DFT results

Formula; Space group; System; Method; Remark; Shortest Zr–N bond length at peak stress among bonds present in the unstrained crystal [Å]; Length of the longest original Zr–N bond at the stress maximum [Å]
ZrN (zirconium nitride); Fm-3m, No. 225; constant hydrostatic P = 4 GPa, tension ∥ [111], other σij relaxed, σ and ε referenced to the state under P alone; r2SCAN; past the first instability in r2SCAN; 2.58; 2.58